The initial uptake of (cyclopentadienyl)trimethoxohafnium with no inhibitor on bare Cu(111) surface relative to amorphous SiO2 with 4.1 OH nm⁻² (precursor at 10 Pa) was studied in transition-state theory on optB88-vdW//r2SCAN+rVV10 (no better than guessing on published processes) (remark: r2SCAN+rVV10 missed its lab check on sticking probabilities; first steps on ideal surfaces, not a film's selectivity; one patch of a glass that a learned potential made; the limits are for a further step that takes 1 s or no time; the slab has a lower form; this approach missed its lab check on selectivity), where its lower limit of log10 of the uptake-rate ratio Cu(111)/SiO2 at 150 °C equals -6.0, its lower limit of log10 of the uptake-rate ratio Cu(111)/SiO2 at 250 °C equals -8.6, its lower limit of log10 of the uptake-rate ratio Cu(111)/SiO2 at 350 °C equals -10.4, its upper bound on log10 of the uptake-rate ratio, Cu(111) to SiO2, at 150 °C equals -4.4, its upper bound on log10 of the uptake-rate ratio, Cu(111) to SiO2, at 250 °C equals -5.1 and its upper bound on log10 of the uptake-rate ratio, Cu(111) to SiO2, at 350 °C equals -5.4.